First-principles data

| crystal | symmetry | case | theory | remark | result |
|---|---|---|---|---|---|
| ordered GeSe$_{0.75}$S$_{0.25}$ | P$\bar{1}$ | $\mathrm{Y_{Ge}}$, at the 2i position of the ordered alloy, a site surrounded by 1 S and 2 Se atoms at 2.53 Å on average | HSE06 + a hydrogenic model with r2SCAN's band mass | this method missed its lab check | ε(+1/0) − E$_{v}$ 1.45 eV; E$_{c}$ − ε(+1/0) 0.01 eV |
| 4H-SiC | - | $\mathrm{P_{Si}}$-$\mathrm{Sc_{Si}}$ pair, charge-state-specific ground-state geometry | HSE | not checked against measurements | ε(+1/0) − E$_{v}$ 0.18 eV; pressure dependence of the (+1/0) level above E$_{V}$, d(E$_{T}$ − E$_{V}$)/dP 3 meV/GPa; pressure coefficient of the depth of the (+1/0) charge transition level below the conduction band edge -1 meV/GPa |
| Hf_Pt in free-standing monolayer 1T-PtSe$_{2}$ | - | - | dielectric-dependent range-separated hybrid r2SCAN | such values missed their lab check | ε(+1/0) − E$_{v}$ 0.22 eV; E$_{c}$ − ε(+1/0) 2.26 eV; (+1/0) transition level referenced to vacuum -6.22 eV |
| HfSiO$_{4}$ | I4$_{1}$/amd | $\mathrm{N_{O}}$-$\mathrm{v_{O}}$ pair, charge-state-specific ground-state geometry | DD-r2SCAN | its two charges lie on unlike sites or axes; not checked against measurements | ε(+1/-1) − E$_{v}$ 4.53 eV; pressure dependence of the (+1/-1) level above E$_{V}$, d(E$_{T}$ − E$_{V}$)/dP -9 meV/GPa; pressure coefficient of the depth of the (+1/-1) charge transition level below the conduction band edge 34 meV/GPa |
| galena (PbS) | Fm-3m | Hf on Pb's site | DD-RSH-CAM + a hydrogenic model with r2SCAN's band mass | spin-orbit coupling matters here, and is left out; less sure for a partly filled d or f shell; this method missed its lab check | ε(+2/+1) − E$_{v}$ 0.59 eV; E$_{c}$ − ε(+2/+1) 0.00 eV; ε(+1/0) − E$_{v}$ 0.59 eV; E$_{c}$ − ε(+1/0) 0.00 eV |
| orthorhombic Sb$_{2}$Se$_{3}$ | - | $\mathrm{Si_{i}}$ | DD-RSH-CAM | a lower state may be missing; this method missed its lab check | ε(+4/+2) − E$_{v}$ 0.42 eV; E$_{c}$ − ε(+4/+2) 0.95 eV; ε(+2/0) − E$_{v}$ 1.35 eV; E$_{c}$ − ε(+2/0) 0.03 eV |
| substrate-free 1L 2H-WS$_{2}$ with one Nb adatom | - | - | rev-vdW-DF2 | such values missed their lab check | ε(+2/+1) − E$_{v}$ -0.45 eV; E$_{c}$ − ε(+2/+1) 2.31 eV; (+2/+1) transition level referenced to vacuum -6.37 eV |
| an extra Ti atom in amorphous HfO2 | - | mean over cells' lowest sites | HSE06 on r2SCAN geometries | not checked against measurements; a learned potential made the glass; an electronic state is unsure | ε(+3/+2) − E$_{v}$ 3.89 eV |
| rutile SnO$_{2}$ | P4$_{2}$/mnm | $\mathrm{N_{O}}$, overall spin moment 0 μB when the defect charge is +5, 1 μB when it is +4 | r²SCAN | it has rearranged away from the named sites; the same atoms are lower as another defect; an unsure charge correction; one charge would lose its carrier to a band; this method missed its lab check | ε(+5/+4) − E$_{v}$ -0.56 eV; E$_{c}$ − ε(+5/+4) 2.34 eV |
| ordered Mg$_{0.75}$Cd$_{0.25}$Te | P$\bar{4}$3m | $\mathrm{Ru_{Cd}}$, ordered phase of the alloy | HSE | spin-orbit coupling matters here, and is left out; less sure for a partly filled d or f shell; the host's gap may be too narrow | ε(+1/0) − E$_{v}$ 0.59 eV; E$_{c}$ − ε(+1/0) 2.16 eV; ε(0/-1) − E$_{v}$ 1.74 eV; E$_{c}$ − ε(0/-1) 1.02 eV |
| α-quartz SiO$_{2}$ | P3$_{2}$21 | $\mathrm{F_{O}}$-$\mathrm{Zr_{Si}}$ pair, charge-state-specific ground-state geometry | DD-r2SCAN | not checked against measurements | ε(+1/-1) − E$_{v}$ 7.08 eV; pressure dependence of the (+1/-1) level above E$_{V}$, d(E$_{T}$ − E$_{V}$)/dP 74 meV/GPa; pressure coefficient of the depth of the (+1/-1) charge transition level below the conduction band edge 55 meV/GPa |
| ZrSiO4 | I41/amd | P on O's site | HSE | the host's gap may be too narrow; not checked against measurements | ε(+5/+3) − E$_{v}$ 2.66 eV; E$_{c}$ − ε(+5/+3) 3.79 eV; ε(+3/+1) − E$_{v}$ 2.86 eV; E$_{c}$ − ε(+3/+1) 3.59 eV; ε(+1/0) − E$_{v}$ 3.51 eV; E$_{c}$ − ε(+1/0) 2.95 eV |
| monoclinic ZrO$_{2}$ | P2$_{1}$/c | $\mathrm{C_{O}}$-$\mathrm{Ge_{Zr}}$ pair, charge-state-specific ground-state geometry | DD-r2SCAN | not checked against measurements | ε(+4/+2) − E$_{v}$ 2.93 eV; pressure dependence of the (+4/+2) level above E$_{V}$, d(E$_{T}$ − E$_{V}$)/dP 9 meV/GPa; pressure coefficient of the depth of the (+4/+2) charge transition level below the conduction band edge -7 meV/GPa |
| alpha-Al$_{2}$O$_{3}$ | - | $\mathrm{Zr_{Al}}$, overall spin moment 0 μB when the defect charge is +1, 1 μB when it is 0 | r²SCAN | this method missed its lab check | ε(+1/0) − E$_{v}$ 5.41 eV; E$_{c}$ − ε(+1/0) 1.74 eV |
| GaAlSb2 | P-4m2 | Fe on Al's site, an ordered alloy | r2SCAN+rVV10 with HSE06 band edges | spin-orbit coupling matters here, and is left out; less sure for a partly filled d or f shell; this method missed its lab check | ε(0/-1) − E$_{v}$ 0.51 eV; E$_{c}$ − ε(0/-1) 0.58 eV |
| cubic Y2O3 | Ia-3 | Al on Y's site next to Al on Y's site, in its lowest form at each charge | r²SCAN | not checked against measurements | ε(0/-1) − E$_{v}$ 4.41 eV; pressure dependence of the (0/-1) level above E$_{V}$, d(E$_{T}$ − E$_{V}$)/dP 20 meV/GPa; pressure coefficient of the depth of the (0/-1) charge transition level below the conduction band edge 7 meV/GPa |